Compound	Symmetry	Functional	Average Li-site bond length (2 nearest neighbors) [Å]
Cu3LiO2	P2	r2SCAN	1.813